DFT results

TiPd5Cu4 (P4/mmm) by r²SCAN => bare Drude plasma energy 3.51 eV, smallest principal value of unscreened ħω_p 3.38 eV, plasmonic figure of merit −ε′/ε″ at 633 nm 0.39, solar absorptance of an opaque sample 37 %, T$_{vis}$ of a 10 nm film 22 %, hyperbolic bandwidth 0.00 eV
intermetallic LaSc$_2$Ag (P4mm) by r²SCAN => bare Drude plasma energy 2.89 eV, smallest principal value of unscreened ħω_p 1.70 eV, first (lowest) plasmon energy 11.39 eV, plasmonic figure of merit −ε′/ε″ at 633 nm 0.37, solar absorptance of an opaque sample 38 %, T$_{vis}$ of a 10 nm film 29 %